We ran ωB97M-V//r²SCAN+rVV10 on the reaction O-Mn(EtCp)* + NH3 → O-Mn(NH2)* + EtCpH (co-reactant's ligand exchange; following O-H* + Mn(EtCp)2 → O-Mn(EtCp)* + EtCpH; the grafted Mn is bonded to one O and one OH of the surface) on hydroxylated α-cristobalite SiO2(101) with 4.9 single silanols per nm² (1.63 nm² cell) (remark: not checked against measurements; other bonds change too) and found that its reaction energy after desorption of the gaseous product, relative to the separated reactants is -0.07 eV, its reaction energy excluding product desorption (separated reactants to adsorbed products) is -1.03 eV and its desorption energy E_des (gaseous product) is 0.96 eV.
We ran HSE06 on a pair made of Hf-site Si and Hf-site Sc in ferroelectric orthorhombic HfO2 (in its lowest form at each charge) (remark: the supercell may bias an open shell's anisotropy; not checked against measurements) and found that its P_min (q = -2, E_F at VBM), lowest principal value of the elastic dipole tensor P_ij (P > 0 for expansion) is 2.5 eV, its second-largest principal value of the elastic dipole tensor P_ij at q = -2 with the Fermi level at the valence band edge (positive sign for expansion) is 7.1 eV and its elastic dipole tensor, max. principal value (q = -2, E_F at VBM, > 0 for expansion) is 10.5 eV.